| compound | space group | case | functional | quadrupole coupling eQVzz/h of ⁶⁷Zn [MHz] | net spin on the atom (in its Voronoi cell) [electrons] |
|---|---|---|---|---|---|
| wurtzite ZnO | P6₃mc, #186 | S atom occupying an O lattice site adjacent to a N atom occupying an O lattice site, charge 0, spin 1/2, about Cs symmetry, nucleus: Zn with 2 O at 1.95 Å, 1 N at 1.98 Å and 1 S at 2.26 Å, 1.98 Å from the atom with the most spin | r2SCAN on HSE06 geometries | 18.5 | 0.038 |